Calculated properties

Formula & Space group & Theory & Mean interband ε2 from 800 to 2500 nm \\
\hline
Sc$_2$Ni$_3$CuSi$_4$ & P$\bar{4}$m2 & r2SCAN & 25 \\
LaSb & P4/mmm & r²SCAN+rVV10 & 20 \\
Sc$_2$C & Cmcm & r2SCAN & 14 \\
Pd2AgCd3 & P4/mmm & r2SCAN & 19 \\